Q: What does RPBE on r2SCAN+rVV10 geometries give for a shorted capacitor of polar (Pca21) Hf0.5Zr0.5O2 (111) between Ru(0001) electrodes (6 cation planes thick, ordered alloy, hcp Ru strained to fit the film, abrupt single-domain model, polarization counted from cubic fluorite, with In in place of all the outermost cations and 1/2 O removed for each outermost cation at its top interface, polarized toward the top interface) (remark: not checked against measurements)?
A: The electron barrier shift ΔΦ_e at the upper interface (nonstoichiometric minus stoichiometric) is 0.85 eV.

Task: estimate the PBEsol on r2SCAN+rVV10 geometries result for a short-circuited Pt(111)/wurtzite AlN(0001)/Pt(111) capacitor (8 cation planes thick, fcc Pt strained to fit the film, abrupt single-domain model, with 1 N removed and 1 O added for each outermost cation at its top interface, polarized toward the top interface) (remark: not checked against measurements; an electrode reconstructed; an electrode reconstructed in the reference capacitor).
Answer: electron barrier shift ΔΦ_e at the upper interface (nonstoichiometric minus stoichiometric) -2.45 eV

Q: What does PBEsol on r2SCAN+rVV10 geometries give for a shorted capacitor of polar (Pca21) ZrO2 (001) between Mo(110) electrodes (8 cation planes thick, bcc Mo strained to fit the film, abrupt single-domain model, polarization counted from cubic fluorite, with 1/2 O added for each outermost cation at its top interface, polarized away from the top interface) (remark: not checked against measurements)?
A: The electron barrier shift ΔΦ_e at the upper interface (nonstoichiometric minus stoichiometric) is -0.14 eV.

Q: What does LDA on r2SCAN+rVV10 geometries give for a shorted capacitor of polar (Pca21) HfO2 (111) between Ru(0001) electrodes (6 cation planes thick, hcp Ru strained to fit the film, abrupt single-domain model, polarization counted from cubic fluorite, with 1/2 O added for each outermost cation at its top interface, polarized away from the top interface) (remark: not checked against measurements)?
A: The electron barrier shift ΔΦ_e at the upper interface (nonstoichiometric minus stoichiometric) is 0.48 eV.

Q: What does RPBE on r2SCAN+rVV10 geometries give for a ferroelectric o-phase (Pca21) ZrO2 (111) layer between two grounded Ru (0001) contacts (6 cation planes thick, hcp Ru strained to fit the film, abrupt single-domain model, polarization counted from cubic fluorite, with 1 O added for each outermost cation at its top interface, polarized away from the top interface) (remark: not checked against measurements)?
A: The electron barrier shift ΔΦ_e at the upper interface (nonstoichiometric minus stoichiometric) is 0.73 eV.